Simulation summary

Compound & Symmetry & Case & Method & Remark & Result \\
\hline
solid Co(C8H17N4)2 (C8H17N4 has SMILES CN(C)N=CC=N[N-]C(C)(C)C) & - & molecular crystal, space group P-1, Z = 2 in the primitive cell & r²SCAN+rVV10//rev-vdW-DF2 & the same calculation in rev-vdW-DF2 missed its lab check on differences between like compounds & vibrationless sublimation energy Δ_subE at 0 K 144.7 kJ/mol; heat of sublimation at 298 K (approximated as static energy − 2RT) 139.8 kJ/mol \\
B2 NiAl & #221 & V_{Al} center & RPBE & not checked against measurements & V_rel -5.6 Å3; slope of the defect formation energy versus biaxial strain in the (001) plane (tensile positive) 36 meV/%; dE_f/dε (uniaxial stress ∥ [100], tensile ε > 0) 11 meV/% \\
hexagonal La2O3 & P-3m1 & Ce on La's site, in the growth that favours it most, with chemical potentials relative to the elements of 0 eV for Ce and 0 eV for La & r²SCAN with HSE06 band edges & not checked against measurements & defect formation energy at the valence band maximum (q = +1) -3.04 eV; defect formation energy at the valence band maximum (q = 0) 0.06 eV; formation energy for EF in the middle of the band gap -0.40 eV \\
amorphous InGaZnO4 & - & O vacancy holding one H (charge 0; as H on metal; the missing O was bonded to 1 In and 3 Zn; nearest metals Zn at 1.7 Å, Zn at 1.9 Å, Zn at 2.6 Å, In at 2.7 Å and Ga at 3.2 Å) & LAK on r²SCAN geometries & not checked against measurements; a learned potential made the glass; this form is never the stable one in HSE06 & rms EPR linewidth ΔB_rms (whole pattern, In, Ga and H hyperfine structure) 126.7 mT; RMS field spread σB of the whole In, Ga and H EPR hyperfine pattern about its center of gravity (largest single-nucleus contribution excluded) 11.0 mT; unpaired-spin participation ratio relative to the cell size (about 170 atoms) 0.040 \\
clean Si(001)-(2×1) with a subsurface C atom under the reaction site & - & reaction PH3(g) → PH2* + H* (dissociative adsorption) at the two atoms of one dimer (bare Si and bare Si), periodic surface cell, 2.36 nm² & r²SCAN+rVV10 & this method missed its lab check on barriers; the adsorbed state is at another site & activation barrier relative to the adsorbed state 0.69 eV \\
GaN(11-20) clean surface & - & neutral C atom on N's site, periodic surface cell, 1.14 nm² & rev-vdW-DF2//r²SCAN+rVV10 & r2SCAN+rVV10 missed its lab check & segregation energy from the fifth atomic layer to the top atomic layer (negative if favourable) -0.71 eV; segregation energy from the fifth atomic layer to the second atomic layer (negative if favourable) -0.29 eV; third-atomic-layer segregation energy referenced to the fifth atomic layer (negative if exothermic) -0.14 eV; segregation energy from the fifth atomic layer to the fourth atomic layer (negative if favourable) -0.09 eV \\
hydroxylated (0001) surface of α-quartz SiO2 with 9.7 geminal Si-OH groups per nm² & - & etch step (*O)2SiF2 + PF3(g) → (*O)SiF3 + *OPF2 (PF3 breaking the Si-O back bond), supercell cross-section 1.44 nm² & r²SCAN+rVV10 & - & Si–F distance of the newly created bond at the product geometry 1.57 Å; O–P distance of the newly created bond at the product geometry 1.60 Å \\
AlF on Ir(211) & - & cell cross-section 1.09 nm^2 & rev-vdW-DF2 & - & Φ at 0.9 adsorbates per nm² 5.94 eV; mean Bader partial charge summed over each adsorbate, at 0.9 adsorbates per square nanometer 1.30 e; Φ at 5.5 adsorbates per nm² 5.35 eV; mean Bader partial charge summed over each adsorbate, at 5.5 adsorbates per square nanometer 1.32 e; Φ at 6.4 adsorbates per nm² 5.70 eV; mean Bader partial charge summed over each adsorbate, at 6.4 adsorbates per square nanometer 1.31 e \\